According to r2SCAN, tetragonal Ga2Mn5Ge (space group P4/mmm, #123) has a shear elastic modulus of 54 GPa and a Young modulus of 134 GPa.

At the r2SCAN level, the (210) facet of tetragonal Al8Be4Mg4LaSrBaCsN16 (space group I-4, #82) shows a VBM depth below vacuum of 3.38 eV.